Calculated properties

At the r²SCAN+rVV10 level, BiScSe3 (P21/m) shows a mean Bader basin volume (Bi) of 24.0 Å³, a mean Bader basin volume (Sc) of 10.8 Å³ and a mean Bader basin volume (Se) of 34.0 Å³. At the DFT-r2SCAN level, CaHf3Zr2N6 (C2/m) shows a mean Bader basin volume (Ca) of 10.5 Å³, a mean Bader basin volume (Hf) of 10.8 Å³, a mean Bader basin volume (Zr) of 12.3 Å³ and a mean Bader basin volume (N) of 13.0 Å³. According to r²SCAN+U, cubic VLiRb₂F₆ (Fm3̄m) has a mean Bader basin volume (Rb) of 21.6 Å³, a mean Bader basin volume (Li) of 3.4 Å³, a mean Bader basin volume (V) of 7.7 Å³ and a mean Bader basin volume (F) of 14.0 Å³. According to DFT-r2SCAN, tetragonal Ir₂NbTa (P4/mmm) has a mean Bader basin volume (Ta) of 12.9 Å³, a mean Bader basin volume (Nb) of 12.5 Å³ and a mean Bader basin volume (Ir) of 18.9 Å³. At the DFT-r2SCAN level, hexagonal Fe₂Yb (P6₃/mmc) shows a mean Bader basin volume (Yb) of 16.0 Å³ and a mean Bader basin volume (Fe) of 17.3 Å³. According to DFT-r2SCAN, monoclinic In₃AuSr₃ (C2/m) has a mean Bader basin volume (Sr) of 22.5 Å³, a mean Bader basin volume (Au) of 33.6 Å³ and a mean Bader basin volume (In) of 40.6 Å³. According to DFT-r2SCAN, tetragonal WRh₂O₆ (P4₂/mnm) has a mean Bader basin volume (Rh) of 11.5 Å³, a mean Bader basin volume (W) of 8.8 Å³ and a mean Bader basin volume (O) of 10.9 Å³. At the DFT-r2SCAN level, tetragonal AgMg₄Ba₅ (P4/mmm) shows a mean Bader basin volume (Ba) of 35.4 Å³, a mean Bader basin volume (Mg) of 45.9 Å³ and a mean Bader basin volume (Ag) of 42.2 Å³. At the r²SCAN+U+rVV10 level, trigonal MoAgKCl₆ (P3̄1c) shows a mean Bader basin volume (K) of 21.2 Å³, a mean Bader basin volume (Ag) of 19.6 Å³, a mean Bader basin volume (Mo) of 12.5 Å³ and a mean Bader basin volume (Cl) of 32.0 Å³. At the DFT-r2SCAN level, tetragonal Zn₂Ir₂LaB (P4/mmm) shows a mean Bader basin volume (La) of 21.3 Å³, a mean Bader basin volume (Ir) of 19.8 Å³, a mean Bader basin volume (Zn) of 15.0 Å³ and a mean Bader basin volume (B) of 7.8 Å³. At the r²SCAN+U+rVV10 level, monoclinic Mn(N₂H₅)Cl₃·2H₂O (P2₁/c) shows a mean Bader basin volume (N) of 12.1 Å³, a mean Bader basin volume (H) of 2.5 Å³, a mean Bader basin volume (Mn) of 10.7 Å³, a mean Bader basin volume (O) of 17.5 Å³ and a mean Bader basin volume (Cl) of 30.8 Å³. At the DFT-r2SCAN level, orthorhombic AuHf₇C₅ (Cmcm) shows a mean Bader basin volume (Hf) of 12.6 Å³, a mean Bader basin volume (Au) of 27.3 Å³ and a mean Bader basin volume (C) of 14.4 Å³. At the DFT-r2SCAN level, MgIr3Si7 (R-3c) shows a mean Bader basin volume (Mg) of 5.9 Å³, a mean Bader basin volume (Ir) of 23.7 Å³ and a mean Bader basin volume (Si) of 12.3 Å³. At the DFT-r2SCAN level, monoclinic Zn₃Au₂Pd₂ (C2/m) shows a mean Bader basin volume (Pd) of 17.3 Å³, a mean Bader basin volume (Au) of 21.3 Å³ and a mean Bader basin volume (Zn) of 11.5 Å³. At the DFT-r2SCAN level, cubic CoSc₃La (Pm3̄m) shows a mean Bader basin volume (La) of 32.8 Å³, a mean Bader basin volume (Sc) of 16.7 Å³ and a mean Bader basin volume (Co) of 40.3 Å³. According to DFT-r2SCAN, tetragonal AuCa₂SrN (P4/mmm) has a mean Bader basin volume (Sr) of 19.8 Å³, a mean Bader basin volume (Ca) of 15.3 Å³, a mean Bader basin volume (Au) of 49.0 Å³ and a mean Bader basin volume (N) of 20.3 Å³. At the DFT-r2SCAN level, orthorhombic Sc₆PtS₄ (Cmcm) shows a mean Bader basin volume (Pt) of 36.8 Å³, a mean Bader basin volume (Sc) of 11.8 Å³ and a mean Bader basin volume (S) of 24.5 Å³. According to DFT-r2SCAN, orthorhombic AlZn₂Ag₃ (Cmmm) has a mean Bader basin volume (Ag) of 19.1 Å³, a mean Bader basin volume (Zn) of 13.1 Å³ and a mean Bader basin volume (Al) of 10.5 Å³. According to DFT-r2SCAN, triclinic Al₃Ca₃N₅ (P1̄) has a mean Bader basin volume (Ca) of 12.7 Å³, a mean Bader basin volume (Al) of 3.8 Å³ and a mean Bader basin volume (N) of 19.1 Å³. According to DFT-r2SCAN, ZrTaAs (Pnma) has a mean Bader basin volume (Zr) of 15.2 Å³, a mean Bader basin volume (Ta) of 18.1 Å³ and a mean Bader basin volume (As) of 21.1 Å³. At the DFT-r2SCAN level, orthorhombic Na₂SiO₃ (Cmc2₁) shows a mean Bader basin volume (Na) of 8.7 Å³, a mean Bader basin volume (Si) of 2.9 Å³ and a mean Bader basin volume (O) of 18.7 Å³. According to r²SCAN+rVV10, hexagonal BiBaK (P6₃/mmc) has a mean Bader basin volume (K) of 24.2 Å³, a mean Bader basin volume (Ba) of 32.4 Å³ and a mean Bader basin volume (Bi) of 63.3 Å³. According to DFT-r2SCAN, orthorhombic Co₈Ca₃B₆ (Fmmm) has a mean Bader basin volume (Ca) of 11.7 Å³, a mean Bader basin volume (Co) of 12.0 Å³ and a mean Bader basin volume (B) of 9.1 Å³. According to DFT-r2SCAN, hexagonal In₃Mg₂Ba (P6₃/mmc) has a mean Bader basin volume (Ba) of 31.4 Å³, a mean Bader basin volume (Mg) of 10.8 Å³ and a mean Bader basin volume (In) of 40.8 Å³.